Compound & Space group & Case & Method & EA [eV] \\
\hline
orthorhombic AlAs2B2P(100) surface & Imm2 & 8.8 Å film & r2SCAN meta-GGA & 4.7 \\